DFT results

DFT-r2SCAN run on orthorhombic Pd₃PtB (Imma) finished: calculated Eg^SOC = 0.00 eV
DFT-r2SCAN run on tetragonal ScWIr₆ (P4/mmm) finished: calculated Eg^SOC = 0.00 eV
DFT-r2SCAN run on monoclinic YAu₃Zn₉ (C2/m) finished: calculated Eg^SOC = 0.00 eV
DFT-r2SCAN run on orthorhombic Hf₃PtC (Cmcm) finished: calculated Eg^SOC = 0.00 eV